Computed values

According to r²SCAN molecular dynamics, a PKA on the Si sublattice of Si3N4 (β-Si3N4 structure, PKA coordinated by 4 N, 182-atom supercell, 0 K, recoil direction [-0.23 -0.31 0.54 1], 41° from the direction to a bonded neighbor, impact parameter 0.8 Å with the N atom 3.8 Å ahead) has a greatest distance of the primary recoil atom from its original site for an initial kinetic energy of 11.9 eV of 1.47 Å, a greatest distance of the primary recoil atom from its original site for an initial kinetic energy of 14.3 eV of 1.58 Å, a greatest distance of the primary recoil atom from its original site for an initial kinetic energy of 17.2 eV of 1.71 Å, a greatest distance of the primary recoil atom from its original site for an initial kinetic energy of 20.6 eV of 1.86 Å, a greatest distance of the primary recoil atom from its original site for an initial kinetic energy of 24.8 eV of 2.05 Å and a greatest distance of the primary recoil atom from its original site for an initial kinetic energy of 29.7 eV of 2.31 Å.
According to r²SCAN+rVV10, a rutile cell of 16 TiO2 formula units with 2 Ti replaced with Al and 1 O atom removed (P1 configuration, lowest in energy of those found, (101) film with in-plane lattice 50% of the way from unstrained to SnO2-matched, ideal rutile setting) (remark: not checked against measurements; the rutile cell can't hold a distortion that may lower it; for one orientation of the dopants) has a lattice parameter a of 4.644 Å, a unit-cell edge length b of 4.658 Å, a unit cell parameter c of 2.929 Å, a formula-unit volume of 31.65 Å3 and a maximum angular distortion of the unit cell from 90° of 2.1 degrees.